| compound | space group | case | functional | calculated E_g [eV] | experiment |
|---|---|---|---|---|---|
| Ta8Ir | I4/mmm, no. 139 | - | GGA-PBEsol | 0.00 | - |
| ScNiAl | P6_3/mmc, no. 194 | - | GGA-PBEsol | 0.00 | - |
| SnGe3 | Pmn21 | - | vdW-DF3-opt2 | 0.00 | - |
| SrCaAuBi | F-43m | - | PBE0 | 0.89 | - |
| Hg8S6TeSe | Pm, no. 6 | - | r²SCAN+D3(BJ)-ATM | 0.00 | - |
| In2AgSn2 | P-3m1, no. 164 | - | optB88-vdW | 0.00 | - |
| Ba2CuAgO8 | P1, no. 1 | - | LC-ωPBE | 7.80 | - |
| Ta5NbSi4 | P4/m, no. 83 | - | HSE | 0.00 | - |
| La2YLuO6 | P2_1/c, no. 14 | - | HSE | 6.39 | - |
| Al4Sn2TeS | I-4, no. 82 | - | GGA-PBEsol | 0.74 | - |
| B19 TiPd | Pmma | +2.4% biaxial strain in the (100) plane, other dimensions held | r²SCAN+rVV10 | 0.00 | - |
| KGaAsH | P3m1, no. 156 | - | HSE | 1.93 | - |
| ZrSiC2 | P6_3mc, no. 186 | - | TPSS | 0.85 | - |
| Y2HfInN | P4/mmm | - | r²SCAN+SOC | 0.00 | - |
| NaLi2BrI2 | I4/mmm, no. 139 | - | r²SCAN | 4.79 | - |
| MgCdZn3S5 | R3m, no. 160 | +2% (0001) biaxial strain, out-of-plane dimension fixed | HSE | 2.81 | - |
| SrCa3Ag6Ge2 | R3m, no. 160 | - | HSE | 0.00 | - |
| ScAlN2 | Pmn2_1, no. 31 | - | r²SCAN+SOC | 3.04 | - |
| Mg2LaNbO6 | R3, no. 146 | - | GGA-PBEsol | 3.63 | - |
| Ga2AsSb | Cm, no. 8 | +3% strain along [100], no Poisson relaxation | HSE | 0.48 | unstrained GaAs0.5Sb0.5 (alloy, F-43m): band gap 0.81 eV |
| Y2Na2S2TeSe | Amm2, no. 38 | - | HSE | 2.01 | - |
| CsAuZnTe2 | Cmme, no. 67 | - | HSE | 2.19 | - |
| aluminum phosphide | P4_2/mnm, no. 136 | +1.5% (100) biaxial strain, out-of-plane dimension fixed | DFT-LDA | 1.61 | unstrained AlP (phase not stated): band gap 2.5 eV (rounded value) |
| BaMg2P2 | P-3m1, no. 164 | - | HSE | 1.80 | - |
| MnFeInGa | Pmmm, no. 47 | -3% equibiaxial strain in (010) | HSE | 0.00 | - |
| NaAgF2 | C2/m, no. 12 | - | evGW0@r²SCAN | 4.75 | - |
| B1 strontium oxide | - | +1.6% (001) biaxial strain, out-of-plane dimension fixed | DD-r²SCANH | 6.04 | unstrained SrO (Fm-3m): band gap 5.7 eV |
| Zr2SbS | R3m, no. 160 | in the unit cell of Ti2SbS | r²SCAN+rVV10 | 0.00 | - |
| LaGdGa2Al6 | Amm2, no. 38 | - | HISS | 0.00 | - |
| GaAlNP | P3m1, no. 156 | under uniaxial strain of -2.25% in the [11-20] direction | GGA-PBEsol | 0.00 | - |
| In4AlP4As | Imm2, no. 44 | +3% equibiaxial strain in (010) | TASK | 1.50 | - |
| BaTiO3 | R-3 | on the lattice of BaZrO3 | HSE | 5.02 | unstrained BaTiO3 (P4mm): band gap 3.1 eV (bulk) |